Compound  Symmetry  System  Functional  Remark  Result
hafnon (hafnium orthosilicate)  -  nitrogen-on-oxygen substitution, charge -1, atom: Hf with 1 N at 2.02 Å and 7 O at 2.13 to 2.33 Å, 2.0 Å from the defect  r²SCAN ΔSCF  such values missed their lab check, which had only other elements; the frozen core may make Hf's shifts 10 to 20% too large  change in hafnium 4f binding energy from its perfect-crystal value -1.09 eV; initial-state Hf 4f binding-energy shift with respect to the pristine crystal -0.97 eV; final-state contribution to the Hf 4f core-level shift relative to the perfect crystal -0.12 eV
monoclinic HfO2  P21/c  interstitial C, charge +2, atom: Hf with 7 O at 2.02 to 2.25 Å and 1 C at 2.62 Å, 2.6 Å from the defect  PBEsol ΔSCF on r²SCAN geometries  such values missed their lab check, which had only other elements; the frozen core may make Hf's shifts 10 to 20% too large  change in hafnium 4f binding energy from its perfect-crystal value 0.75 eV